Simulation summary

* Al7P3As4 [C2, no. 5], biaxially strained by +2% in the (001) plane: GGA-PBE electron effective mass 0.34 mₑ
* CrMoO6 [P4/mmm, no. 123]: CHGNet 0.3.0 (machine-learned potential) G_Hill 73.37 GPa, E_VRH 189.5 GPa, elastic constant C11 252.1 GPa, elastic constant C12 181.6 GPa, elastic constant C13 28.10 GPa, elastic constant C33 383.2 GPa
* PtCo7Si4 [Pmm2, no. 25]: GGA-PBEsol heat of formation -0.46 eV atom⁻¹
* ZrSiTe [P4/nmm]: PBE+D3(BJ) elastic constant C44 67.68 GPa